Simulation summary

At the PBEsol level, MgInGe (F-43m) shows a DOS near EF (about ±0.2 eV) of 0.602 states/eV per atom, a Fermi velocity averaged over the Fermi surface of 8.152 10⁵ m/s, an elastic modulus C11 of 48.27 GPa, an elastic modulus C12 of 46.45 GPa, an elastic modulus C44 of -15.19 GPa and a directionally averaged bare plasma frequency of 6.986 eV.
According to PBEsol, tetragonal strontium carbide (I4/mmm) (uniaxially strained by -1.5% along [110]) has a strain energy per atom of 1.298 meV atom⁻¹ and a σ (uniaxial, tension positive) of -1.507 GPa.
At the PBE level, Co2Ni3Si10 (C2/m) shows an atomic volume of 13.0 Å³/atom.
According to PBEsol, ordered SrZr0.5Ti0.5O3 (Amm2) (fixed Ba2ZrTiO6 cell) (remark: doubtful) has a me* of 0.84 m_e.
At the PBE+D3(BJ) level, ordered NbW0.5Mo0.5S4 (Cm) (-2.4% (100) biaxial strain) (remark: doubtful) shows a DOS near EF (about ±0.4 eV) of 0.440 states/eV per atom.
At the PET-MAD-S 1.6 (machine-learned potential) level, TaVN (P4/nmm) shows an atomic volume of 11.5 Å³/atom.
At the LDA level, ordered Sn0.5Si0.5Ge2Pb (Amm2) (+1.5% (010) biaxial strain) shows a strain energy per atom of 4.252 meV atom⁻¹ and an average in-plane stress (σxx + σyy)/2 (tensile > 0) of 1.685 GPa.
At the PBEsol level, gamma-lithium metaborate (-1.5% [001] uniaxial strain, lateral dimensions fixed) shows a strain energy per atom of 1.432 meV atom⁻¹ and a σ (uniaxial, tension positive) of -3.445 GPa.
At the vdW-DF level, ordered Sn0.5Si0.5O2 (C2) shows a computed band gap Eg of 2.23 eV.
According to r2SCAN, CuIn5S4Se4 (Cmm2) (uniaxially strained by -4.5% along [010]) has a strain energy per atom of 9.633 meV atom⁻¹ and a σ (uniaxial, tension positive) of -2.610 GPa.
At the LDA (VWN)+SOC level, MoAl2 (I4/mmm) shows a DOS near EF (about ±0.2 eV) of 0.902 states/eV per atom and a Fermi velocity averaged over the Fermi surface of 3.027 10⁵ m/s.
According to PET-OMat-S (machine-learned potential), ordered Mg0.75Zn0.25Se (P-43m) has a lowest ω_opt(Γ) (< 0 if imaginary) of 74.90 1/cm.
At the r2SCAN level, RbRe2O6 (Fd-3m) shows a computed band gap Eg of 0.00 eV.
At the PBE level, Rb4CrPtF12 (R-3m) shows an atomic volume of 18.9 Å³/atom.
At the PET-OMat-S (machine-learned potential) level, PdPtGeSi (Pmn21) shows a bulk elastic modulus of 145 GPa.
According to PBE, ordered Ti0.75Hf0.25Si (Pmmm) (fixed Ti3VSi4 cell) has a DOS near EF (about ±0.2 eV) of 0.553 states/eV per atom.
According to PBEsol, Ti2CrN3 (Immm) (+1.6% (001) biaxial strain) has a cell parameter a of 3.005 Å, a cell parameter along the b axis of 4.244 Å, a unit cell dimension c of 8.681 Å, a theoretical density of 5.693 g cm⁻³, a mean nearest-neighbor separation of 2.067 Å and a min. Cr–1NN distance of 2.067 Å.
According to PET-OMAD-S (machine-learned potential), TaHfC2 (P-3m1) has a lowest ω_opt(Γ) (< 0 if imaginary) of 85.68 1/cm.
According to PBE, ordered In0.5Ga0.5P0.625As0.375 (Cm) has an atomic volume of 24.6 Å³/atom.
According to r2SCAN, Pt5Rh3 (I4/mmm) (-0.5% (001) biaxial strain) has a DOS near EF (about ±0.2 eV) of 1.707 states/eV per atom, a strain energy per atom of 0.831 meV atom⁻¹ and an average in-plane stress (σxx + σyy)/2 (tensile > 0) of -1.750 GPa.
At the PBEsol level, MnNbAs2 (P-3m1) shows a DOS near EF (about ±0.2 eV) of 0.759 states/eV per atom, a Fermi velocity averaged over the Fermi surface of 3.083 10⁵ m/s, an electron spin polarization in an energy window around EF of -27.48 % and a largest single-site spin moment (m_max) of 3.047 μ_B.
At the PBE level, MnZnSb2O7 (C2) (remark: without LO-TO splitting) shows an ω_max(Γ) of 833 1/cm.
According to PBEsol, Na2SnPbI6 (P4/mmm) (P = 1.5 GPa) (remark: without LO-TO splitting) has an ω_max(Γ) of 141 1/cm.
According to PBE, Mg5ZnO6 (C2/m) (+0.75% (010) biaxial strain) (remark: doubtful) has a hole effective mass mh* harmonically averaged over directions of 1.579 m_e.
According to r2SCAN, IrO2 (P42/mnm) (-3% uniaxial strain along [110]) has a lowest ω_opt(Γ) (< 0 if imaginary) of 167.0 1/cm.
According to vdW-DF-cx, a sheet of Y2S3 has an ionization potential of 7.21 eV.
According to rev-vdW-DF2, a nanosheet of GeSb2Se4 (in-plane strain: +1.5%, biaxial) has a mean nearest-neighbor separation of 2.797 Å, a geometric thickness (center to center of the outermost atoms) of 10.37 Å, a min. Sb–1NN distance of 2.808 Å and a longest Sb–X distance (X = first-shell neighbor) of 3.010 Å.
At the vdW-DF-cx level, Sc2Ge2Te5 (P-3m1) shows a me* of 0.50 m_e.
At the LDA level, ordered Sn0.5Si0.5S2 (P-3m1) shows a theoretical density of 1.665 g cm⁻³, a mean nearest-neighbor separation of 2.230 Å, a cell parameter a of 7.041 Å, a unit cell dimension c of 12.78 Å and an average first-shell bond length around the S site of 2.238 Å.
At the SevenNet-l3i5 (machine-learned potential) level, Ba2CoTaO6 (P4/mmm) shows a bulk elastic modulus of 116 GPa.
According to r2SCAN, tetragonal cesium superoxide has a cell parameter a of 4.369 Å, a unit cell dimension c of 7.241 Å, a theoretical density of 3.962 g cm⁻³ and a mean nearest-neighbor separation of 1.871 Å. As measured, CsO2 (I4/mmm) has a = 6.29 Å (CaC2 type, larger face-centred tetragonal cell) and a density of 3.77 g/cm³ (tetragonal, 298 K).
At the PBEsol level, PtNi3Al4 (Pm) shows a theoretical density of 7.870 g cm⁻³, a mean nearest-neighbor separation of 2.426 Å, a cell parameter a of 5.056 Å, a cell parameter along the b axis of 3.918 Å, a unit cell dimension c of 5.337 Å and a ∠(a, c) of the conventional cell of 107.0 deg.